Mg4IrPtAl2 (P-6m2), +1% biaxial strain in the (0001) plane | HSE06 | density of states within about 0.2 eV of the Fermi level 0.352 states/eV per atom | mean in-plane stress, positive in tension 2.313 GPa
ZnSnS (P3m1), on the lattice of HgSnS | r2SCAN | mean distance to the nearest neighbour 2.726 Å | mean distance from the Zn site to its 6 nearest neighbours 2.829 Å
orthorhombic tritantalum pentanitride, uniaxially strained by -1.5% along [001] | PBEsol | energy relative to the unstrained cell 3.124 meV/atom | uniaxial stress, positive in tension -5.166 GPa
InGa4As3P2 (R3m) | r2SCAN | mean electron mass 0.07 electron masses
CuTl5 (P4/mmm), on the lattice of CuIn5 | r²SCAN+SOC (remark: doubtful) | density of states within about 0.2 eV of the Fermi level 0.412 states/eV per atom
Mn2RuInN (P4/mmm) | PBEsol | energy of formation -0.17 eV per atom
TmMn2Sn2 (I4/mmm) | r2SCAN (remark: doubtful) | energy of formation -0.32 eV per atom
MgMnCu2N (P4/mmm) | LAK (remark: not the ground state; doubtful) | volume 13.1 Å³ per atom